First-principles data

With r2SCAN+SOC, we obtain for neutral N_i in rhombohedral Ca5Y3S8 (space group R-3m, No. 166) (32-atom cell) an electronic DOS in a window of about ±0.4 eV centered on the Fermi energy of 0.182 states/eV per atom.
Calculations on Nb_Sc in tetragonal Sc2PdCu2 (space group P4/mbm, No. 127) (1 in 12) with DFT-HSE06 yield an electronic DOS in a window of about ±0.4 eV centered on the Fermi energy of 0.591 states/eV per atom.
With DFT-PBEsol, we obtain for triclinic ZrTi4VN6 (space group P1, No. 1) an electronic DOS in a window of about ±0.4 eV centered on the Fermi energy of 0.448 states/eV per atom.
Calculations on rhombohedral ordered Sr0.5Ca0.5F (space group R-3m, No. 166) with r2SCAN+SOC (remark: doubtful: it includes the strain energy of another functional's geometry) yield a formation enthalpy of -3.1 eV per atom.
With DFT-HSE06, we obtain for hexagonal ScAl2(10-10) surface (space group P6_3/mmc, No. 194) (4.6 Å film) an electronic DOS in a window of about ±0.2 eV centered on the Fermi energy of 0.417 states/eV per atom.
Calculations on the (010) surface of Si (space group P21/m) (9.6 Å film, hydrogen-capped) with PET-MAD-S 1.6 (machine-learned potential) yield a surface energy referenced to the bulk and molecular H2 of 0.183 J/m².
With DFT-r2SCAN, we obtain for neutral V_In in cubic ScCoCuIn (space group F-43m, No. 216) (32-atom cell) an electronic DOS in a window of about ±0.4 eV centered on the Fermi energy of 0.423 states/eV per atom, a spin polarization near E_F of 7.34 %, a net μ_spin per cell of 11.71 μB and a max. atomic spin moment m_s of 1.698 μB.
Calculations on Cu_Zn in cubic Be3ZnSe4 (space group P-43m, No. 215) (1 in 8) with DFT-HSE06 yield a net μ_spin per cell of 1 μB and a max. atomic spin moment m_s of 0.372 μB.
Calculations on monoclinic Sr2IrIn2 (space group C2/m, No. 12) with DFT-r2SCAN yield a volumetric mass density of 6.857 g/cm³, an avg. NN distance r_NN of 2.933 Å, a conventional-cell β of 114.2 deg and a mean In–neighbor distance (2 nearest neighbors) of 2.794 Å.
With MS1, we obtain for neutral V_Ra in cubic Ra2ZnTeO6 (space group Fm-3m, No. 225) (30-atom cell) a net μ_spin per cell of 1.999 μB and a max. atomic spin moment m_s of 0.197 μB.
With DFT-HSE06, we obtain for the (110) facet of tetragonal MgCN2 (magnesium cyanamide) (space group I-42d, No. 122) (12.6 Å film) (remark: doubtful: the cells may differ in a second way, such as a distortion that only some of them made, so their differences needn't come from the stated change) a valence band maximum below the vacuum level of 7.2 eV.
Calculations on cubic CaY2O4 (space group Fd-3m, No. 227) with AM05 yield a mean atomic volume of 16 Å³ per atom.
Calculations on trigonal VMoC(11-20) surface (space group P3m1, No. 156) (7.4 Å film) with MACE-MPA-0 (machine-learned potential) yield a surface energy per unit area of 2.9 J/m².
With DFT-r2SCAN, we obtain for a (001) slab of Lu2ZrO5 (about 11 Å thick (on the ordered crystal's own axes), with Sc for the outermost Lu) a valence band maximum below the vacuum level of 5.3 eV.
With PBEsol+DMFT, we obtain for a freestanding sheet of tetragonal V2S (space group P4/nmm, No. 129) (2 layers) a largest long-lived d-shell local moment in the paramagnetic state of 0.251 μB, a largest instantaneous d-electron local moment of 1.869 μB and a quasiparticle mass renormalization of 1.282.
Calculations on orthorhombic VCo5(010) surface (space group Cmmm, No. 65) (10.5 Å film) with PBEsol+SOC (remark: doubtful) yield a workfunction of 4.6 eV.